Simulation summary

| Crystal | Space group | Case | Functional | Result |
|---|---|---|---|---|
| La4Y4Sc | I4/mmm | (001) surface, 7.6 Å film | GGA-PBEsol | E_surf 0.95 J/m^2 |
| VMnNi14 | P4/mmm | neutral V-on-Ni antisite (site 5 of 5), 32-atom cell | GGA-PBEsol | density of states within about 0.4 eV of the Fermi energy 1.384 states/eV per atom; spin polarization near E_F -8.87 %; net magnetic moment of the simulation cell (spin only) 10.21 μB; largest single-site spin moment (m_max) 2.819 μB |
| tetragonal Ga5PAs2Sb2 | I-4m2, tetragonal | (100) surface, slab thickness = 6.2 Å | HSE06 hybrid DFT | average nearest-neighbor distance 2.473 Å; vertical distance between the film's topmost and bottommost nuclei 4.840 Å; minimum interatomic distance 2.357 Å |
| MgZn3O4 | - | film, in (100) orientation,, roughly 11 Å in thickness, outermost Zn sites occupied by Cu | GGA-PBEsol | average nearest-neighbor distance 2.071 Å; vertical distance between the top and bottom atoms 8.623 Å; substituent–host nearest-neighbor distance in the film 2.004 Å |